Simulation summary

| formula | space group | case | method | result |
|---|---|---|---|---|
| TaWMo4CuIr | Pmm2 | +3% biaxial strain in the (010) plane, other dimensions held | HSE06 hybrid DFT | strain energy 49.77 meV atom⁻¹; average in-plane stress (tensile positive) 15.84 GPa |
| VTaCTe2 | P3m1 | - | r²SCAN+D3(BJ) | density 9.008 g/cc; nearest-neighbor distance averaged over all atoms 2.412 Å; unit-cell edge length a 3.333 Å; lattice parameter c 9.566 Å; mean bond length between the Te site and its 3 nearest neighbours 2.757 Å |
| BaPbTa2O6 | No. 123 | -1% biaxial strain in the (001) plane | DFT (PBEsol) | electronic density of states near the Fermi level (within about 0.2 eV) 0.327 states/eV per atom; strain energy 3.928 meV atom⁻¹; average in-plane stress (tensile positive) -4.610 GPa |
| ordered Hf1.5Zr0.5Ni2GaSb | No. 5 | - | HSE06 hybrid DFT | unit-cell edge length a 8.420 Å; lattice parameter b 11.89 Å; lattice parameter c 5.953 Å; density 9.801 g/cc; nearest-neighbor distance averaged over all atoms 2.544 Å; β (conventional cell) 135.0 deg |